compound  space group  method  elastic Debye temperature θ_D [K]
orthorhombic B₄N₂PAs  Pmm2, #25  PET-MAD-S 1.6 (machine-learned potential)  1002